Computed values

Q: What does revPBE+D3(BJ) give for NaAsSSe (space group R3m) (remark: doubtful: it includes the strain energy of another functional's geometry)?
A: The formation energy is -0.63 eV per atom.

Task: estimate the PBE result for Ni<sub>3</sub>Hg<sub>2</sub>Ga (space group P4/mmm).
Answer: density of states within about 0.2 eV of the Fermi level 0.570 states/eV per atom

Q: What does r2SCAN give for Y3ScIn2N6 (space group Pmmm) (+3% biaxial strain in the (001) plane) (remark: doubtful)?
A: The energy relative to the unstrained cell is 26.63 meV/atom.

Task: estimate the GFN1-xTB (tight binding) result for 4H-germanium (space group P6<sub>3</sub>/mmc) (biaxially strained by +1.5% in the (0001) plane).
Answer: lowest optical phonon at the zone centre (negative if imaginary) 41.36 cm⁻¹